First-principles data

## monoclinic Ag2P2S3Te3 in Cm
PBE results
remark: doubtful: the cell and its end members may not have kept one structure
energy of mixing from AgPS3 and AgPTe3 in the C2/m structure: 34.62 meV/atom